First-principles data

Compound; Space group; System; Functional; Remark; Result
As1 In7 P3 Sb3; Cm; P_In^{0} (site 6 of 7), 42-atom host supercell, chemical potentials taken from the elemental phases; TM; doubtful: it includes the strain energy of another functional's geometry; formation energy 2.25 eV
Ti4CoZn3; P4/mmm; neutral Co-on-Zn antisite (next to 8 Ti and 6 Zn), 32-atom cell, from the pure elements; LDA; doubtful: it includes the strain energy of another functional's geometry; formation energy 0.11 eV
Ge1 Ta1 V1; Pnma; -; HSE; -; E_form -0.57 eV atom⁻¹
N3 Sr2 V1; C2/c; -; HSE; -; calculated minimum vertical band gap 2.564 eV